Calculated properties

| crystal | space group | case | functional | remark | result |
|---|---|---|---|---|---|
| MnFeTi2O6 | R3 | Co at the Mn position (CoMn), sublattice concentration 1/4 | PBEsol | - | electronic density of states near the Fermi level (within about 0.4 eV) 0.370 states/eV per atom; net spin magnetisation per cell 0.000 μ_B; max. atomic spin moment ms 3.415 μ_B |
| VPBr | P63mc | Cl at the Br position (Cl_Br), sublattice concentration 1/8 | PBE+D3(BJ) | doubtful | electronic density of states near the Fermi level (within about 0.4 eV) 0.656 states/eV per atom; degree of spin polarisation around EF -6.89 % |
| RuIrPtNiAl4 | Pmmm | Zn substituting for Pt, 1 in 4 | PBEsol | - | electronic density of states near the Fermi level (within about 0.4 eV) 0.351 states/eV per atom |
| AuInSn2 | P-6m2 | Zn at the Au position (ZnAu), 25% Zn substitution | LDA | doubtful | electronic density of states near the Fermi level (within about 0.4 eV) 0.528 states/eV per atom |
| Ta2NbN3 | P3 | Mo substituting for Nb (3-fold site), 1 in 6 | PBEsol | - | electronic density of states near the Fermi level (within about 0.4 eV) 0.166 states/eV per atom |
| LaOs4As12 | Im-3 | neutral Os vacancy, 34-atom cell | optB88-vdW | - | electronic density of states near the Fermi level (within about 0.4 eV) 0.218 states/eV per atom |
| MnFe | Pm-3m | Zn substituting for Mn, 25% Zn | r2SCAN | - | electronic density of states near the Fermi level (within about 0.4 eV) 0.816 states/eV per atom; degree of spin polarisation around EF 33.81 %; net spin magnetisation per cell 13.38 μ_B; max. atomic spin moment ms 2.112 μ_B |
| Ni5Au7AgIn3 | Amm2 | Al at the In position (AlIn) (next to 10 Au and 2 Ni), sublattice concentration 1/6 | PBEsol | - | electronic density of states near the Fermi level (within about 0.4 eV) 0.616 states/eV per atom |